First-principles data

r2SCAN+rVV10 run on Sc4Li3O5 in P-3m1, trigonal finished: bulk modulus = 69 GPa
r2SCAN+rVV10 run on Sc2AuAgO4 in Pbcm, orthorhombic finished: bulk modulus = 146 GPa
r2SCAN run on Tl7Pd29 in Pmm2, orthorhombic finished: bulk modulus = 154 GPa
r2SCAN run on clinoenstatite-type MgGeO3 finished: bulk modulus = 128 GPa [measured: bulk modulus = 131 GPa (high-clinoenstatite, elastic wave velocity)]
r2SCAN+U run on Mo4UAl3O20 in P-1, triclinic finished: bulk modulus = 32 GPa
r2SCAN run on PdZnAl4As4 in I-4 finished: bulk modulus = 70 GPa
r2SCAN run on IrY2 in Pnnm, orthorhombic finished: bulk modulus = 59 GPa
r2SCAN+rVV10 run on PbTlCl3 in Pnma, orthorhombic finished: bulk modulus = 21 GPa
r2SCAN run on CdKAs in P4/nmm, tetragonal finished: bulk modulus = 30 GPa
r2SCAN run on Sc4AsS4 in I4/m, tetragonal finished: bulk modulus = 79 GPa
r2SCAN run on V2O5·3H2O in P1, triclinic finished: bulk modulus = 35 GPa
r2SCAN run on Ta5Hf4NaC8Sb2 in R-3m, rhombohedral finished: bulk modulus = 172 GPa
r2SCAN run on DyGaO3 in P63cm finished: bulk modulus = 178 GPa
r2SCAN run on Zr2PbN in P63/mmc finished: bulk modulus = 136 GPa
r2SCAN run on CoSr3N3 in P6_3/m, hexagonal finished: bulk modulus = 62 GPa
r2SCAN run on TiAl2Ge in I4/mmm finished: bulk modulus = 118 GPa
r2SCAN run on AgCu5Ba4 in P2_1/m, monoclinic finished: bulk modulus = 23 GPa
r2SCAN+U run on Mn3Ba2Cs2TeO12 in P-3m1, trigonal finished: bulk modulus = 61 GPa
r2SCAN run on Zn2Pd2NiSr5 in Cmc2_1, orthorhombic finished: bulk modulus = 31 GPa
r2SCAN run on Rh2Ba3O9 in P6_3/mmc, hexagonal finished: bulk modulus = 68 GPa
r2SCAN+U run on beta-MoMgO4 in C2/m, monoclinic finished: bulk modulus = 94 GPa
r2SCAN run on monoclinic Nb6C5 finished: bulk modulus = 249 GPa
PBEsol run on UCr4C4 in I4/m finished: bulk modulus = 249 GPa
r2SCAN+rVV10 run on Ga2Ag2Te3Se in C2, monoclinic finished: bulk modulus = 51 GPa